compound & case & theory & remark & result \\
\hline
rs-GaN with 25 cation% Lu & zero pressure, one Ga$_{36}$Lu$_{12}$N$_{48}$ SQS & HSE06 on r²SCAN+rVV10 geometries & the same calculation in r2SCAN+rVV10 missed its lab check & energy relative to the wurtzite-type (B4) structure 590.4 meV per formula unit \\
a free-standing (100) film of 8 cation layers cut from tetragonal (P42/nmc) HfO2 & indexed on a 3.6 × 3.6 × 5.2 Å cell, with 3 H2O taken up on each face per 37 Å² cell & LDA on r²SCAN+rVV10 geometries & not checked against measurements; it may have no barrier to the lower form; only metastable & total energy referenced to the bulk monoclinic (P21/c) crystal and isolated H$_{2}$O molecules at T = 0 K -39.8 meV per cation \\